Computed values

Crystal  System  Functional  Remark  Result
amorphous In-Ga-Zn oxide (In:Ga:Zn = 1:3:6)  O atom (neighbours Zn at 1.90 Å (which has 4 O), Zn at 1.93 Å (3 O), Zn at 1.98 Å (2 O); 2.61 Å from the defect) at an O vacancy with one H 2.9 Å away (charge -1; as H on metal; the missing O was bonded to 1 Ga and 3 Zn; the metals nearest to the vacant site are Zn at 1.7 Å, Ga at 1.7 Å, Zn at 1.7 Å, Zn at 2.6 Å and Zn at 2.9 Å)  HSE06 ΔSCF on r2SCAN geometries  not checked against measurements; a learned potential made the glass; metals trap two of the electrons, and in HSE06 such forms are almost never as stable as charge +1; without the cell's charged background, about 0.2 eV higher per unit of positive charge  ΔEB(O 1s) with respect to the pristine-film O average -1.17 eV
m-HfO₂(001) on a-SiO₂  O atom (bonded to 2 Hf at 1.95 to 1.97 Å with an angle of 112°; 4.5 Å from the defect's centre; 0.3 Å into the monoclinic HfO2 from the interface) at interstitial H (charge -1; 4.1 Å into the amorphous SiO2 from the interface) in a stack  HSE06 ΔSCF  atoms' shifts narrowly missed their lab check; one small model of the interface  XPS binding-energy shift of O 1s from the same atom's defect-free value -2.51 eV
In-Ga-Zn oxide (amorphous, 3:2:1 metal atomic ratio)  O atom (neighbours Ga at 1.85 Å (which has 5 O), In at 2.09 Å (5 O), In at 2.12 Å (4 O); 2.53 Å from the defect) at an O vacancy holding one H (charge +1; as H on metal; the missing O was bonded to 2 In, 1 Ga and 1 Zn; nearest metals In at 2.0 Å, In at 2.1 Å, Ga at 2.7 Å, Zn at 2.9 Å and Zn at 3.0 Å)  HSE06 ΔSCF on r2SCAN geometries  not checked against measurements; a learned potential made the glass; without the cell's charged background, about 0.2 eV higher per unit of positive charge  ΔEB(O 1s) with respect to the pristine-film O average -0.23 eV
amorphous InZnO_x (In/Zn = 1/5)  O atom (neighbours Zn at 1.95 Å (which has 4 O), Zn at 1.96 Å (4 O), Zn at 2.15 Å (4 O), In at 2.18 Å (6 O); 2.9 Å from the defect) at an O vacancy holding one H (charge +1; as H on metal; the missing O was bonded to 2 In and 2 Zn; nearest metals Zn at 2.0 Å, Zn at 2.0 Å, In at 2.2 Å, In at 2.9 Å and Zn at 3.2 Å)  LAK ΔSCF on r2SCAN geometries  not checked against measurements; a learned potential made the glass; without the cell's charged background, about 0.2 eV higher per unit of positive charge  ΔEB(O 1s) with respect to the pristine-film O average 0.05 eV